Calculated properties

## CrPCl in #187, 2 GPa
LDA results
density of states within about 0.2 eV of the Fermi energy: 0.784 states/eV per atom
spin polarisation of the electronic states near the Fermi level: 57.63 %
largest local magnetic moment (spin contribution): 3.686 μ_B

## fcc Ga
GGA-PBE results
density of states within about 0.2 eV of the Fermi energy: 0.387 states/eV per atom
avg. Fermi velocity vF: 15.89 10⁵ m/s

## InGaBSb3 in P3m1
GGA-PBEsol results
density of states within about 0.2 eV of the Fermi energy: 0.124 states/eV per atom

## ordered NiSi₀.₂₅Ge₀.₇₅ in #6, ε_biax = +1% in the (100) plane
GGA-PBEsol results
density of states within about 0.2 eV of the Fermi energy: 0.286 states/eV per atom
avg. in-plane stress (+ = tension): 2.193 GPa